Simulation summary

amorphous InGaZnO4 quenched at 270 K/ps, O atom (bonded to 1 In, 1 Ga and 1 Zn; 3.36 Å from the defect) at interstitial H (charge -1; as a hydroxyl; nearest metals Zn at 2.1 Å, Ga at 2.3 Å, Ga at 2.5 Å, In at 2.9 Å and In at 3.2 Å) by LAK on r²SCAN geometries (remark: such values missed their lab check; a learned potential made the glass; metals trap two of the electrons, and in HSE06 such forms are almost never as stable as charge +1; includes a lasting rearrangement of the glass) → electric quadrupole coupling constant C_Q of the O-17 nucleus 3.67 MHz